α-cristobalite SiO2(101) with 4.9 single silanols per nm², gain peak (mostly the O-H stretch of hydrogen-bonded OH bonded to Si) in the infrared difference spectrum (after less before, reacting groups only, field normal to the surface, 20 cm-1 line width) of the step O-SiMe3* + MoO2Cl2 → O-MoO2Cl* + SiMe3Cl (earlier: SiMe3(NMe2) binds at O-H and loses NMe2 as HNMe2), 1.6 nm² cell by r2SCAN+rVV10 (remark: not checked against measurements; the product may have lower forms) -> IR intensity gain per cell, expressed as a single line of equal peak height 140 km/mol
RuF₅* dissociation to RuF₄* + F* on H/Ru(0001) with 11.8 H atoms/nm², 1.02 nm² surface supercell by rev-vdW-DF2 (remark: this method missed its lab check on clean surfaces' barriers) -> barrier height from the adsorbed reactant to the transition state 0.40 eV, E_TS − E(gas-phase reactant) -2.71 eV, ΔE_a,app (covered − clean), with gas-phase reference states 1.43 eV
pristine m-ZrO₂(1̄11), ordered monolayer of C6H6O (R-OH → RO* + H*, R = phenyl, H* on a surface anion), grafting density 4.51 molecules/nm², 2 per simulation cell by rev-vdW-DF2 (remark: this kind of calculation missed its lab check) -> monolayer thickness (top atom of the uncoated surface to top atom of the molecules, excluding H) 4.6 Å
reaction IrF₆* + Si* → IrF₅* + SiF* on Ir(211) precovered with 3.7 Si per nm², 1.09 nm² surface supercell by r2SCAN+rVV10//rev-vdW-DF2 (remark: the same calculation in rev-vdW-DF2 missed its lab check on clean surfaces' barriers; only an estimate, as no saddle converged; the clean surface's value is doubtful; it binds differently on the clean surface) -> ΔE_a,app (covered − clean), with gas-phase reference states 0.18 eV
a Ga dangling bond (backed by three N) with Si in place of the Ga near the interface of Si3N4 on the polar faces of Al0.25Ga0.75N, 0.6 Å into the Al0.25Ga0.75N from interface 1, the metal face, (0001), of Al0.25Ga0.75N against Si3N4 by r²SCAN (remark: one site in one model; the defect moves or rebonds away from this site; the same calculation in HSE06 missed its lab check) -> +2/+1 trap level above the Al₀.₂₅Ga₀.₇₅N valence band edge 1.63 eV
the reaction Co(CH3CH(CH2)NC(CH3)NCH(CH3)CH3)* → Co* + CH3CH(CH2)NC(CH3)NCH(CH3)CH3* on Al/Co-terminated CoAl(110) by optB88-vdW//rev-vdW-DF2 (remark: the same calculation in rev-vdW-DF2 missed its lab check; the program warned about an electronic state; the barrier may be far too high, as the path may not begin at the reactant's lowest pose) -> barrier height from the adsorbed reactant to the transition state 0.80 eV
CCHCHCHCCHCHC on O/Rh(111) at an O precoverage of 6.0 atoms/nm², 1.01 nm² surface supercell by RPBE//rev-vdW-DF2 (remark: the same calculation in rev-vdW-DF2 missed its lab check on clean surfaces; the layer rearranges into a higher form than its reference, and a lower one may exist) -> ΔΔE_ads vs. clean surface (positive = weaker binding) 1.76 eV
gas-phase ligand-exchange intermediate (reactants Ta(CH₃)₂Br₃ + Al(CH₃)₃, products Ta(CH₃)₃Br₂ + Al(CH₃)₂Br), total spin 0, having both the existing and the new bonds by ωB97M-V//ωB97X-D3(BJ) (remark: not checked against measurements) -> relative enthalpy at 298 K (vs. separated reactants) -36.9 kJ/mol
AlN(10-10), with one OH on each top Al and one H on each top N, etch step *Al + *NH + HF(g) + HF(g) → *Al-F + *NH-H + HF(g) (HF splitting its H-F bond over Al and NH, with a second HF as the proton's relay), 0.93 nm² cell by r2SCAN+rVV10 (remark: other bonds change too; the saddle covers only a later part of the step; the surface is metastable, as it has a lower form; charges from the smooth valence density) -> QTAIM charge of the reacting Al atom in the transition state 2.44 e, QTAIM charge of the reacting N atom in the transition state -2.06 e
a-In-Ge-O (In:Ge = 5:1) containing an H_i defect, model 3 (155 atoms/cell) by HSE06 + transition-state theory with r2SCAN prefactors (remark: a learned potential made the glass; the activation energy is too high, to judge by measurements on In-Ga-Zn oxides) -> activation energy for defect diffusion (charge +1, 100–400 °C) 1.22 eV, base-10 logarithm of the diffusivity prefactor D_0 in cm²/s in the +1 charge state, 100–400 °C -1.0
Ni on Si's site near the interface of pseudomorphic Si0.75Ge0.25 on Si(001), 2.1 Å deep in Si₀.₇₅Ge₀.₂₅, measured from interface 1, 4-fold coordinated by Si by HSE (remark: one site in one model) -> integrated spin density in charge state +1 1 Bohr magnetons, nearest-neighbor distance of the Ni atom, to Si, charge state +1 2.263 Å, IAO partial charge on Ni (charge state +1) 0.37 e, largest Hirshfeld atomic magnetic moment, on Ni, in charge state +1 0.27 Bohr magnetons
V_Ga near the interface of pseudomorphic Al₀.₅Ga₀.₅N on GaN(0001), distance 4.1 Å into the Al₀.₅Ga₀.₅N from interface 1, Ga-face GaN(0001) against Al₀.₅Ga₀.₅N, site coordinated by 4 N by HISS (remark: one site in one model; the same calculation in HSE06 missed its lab check) -> disproportionation energy U_eff for 2 D^q → D^(q+1) + D^(q−1), q = -1 0.54 eV, disproportionation energy U_eff for 2 D^q → D^(q+1) + D^(q−1), q = -2 0.42 eV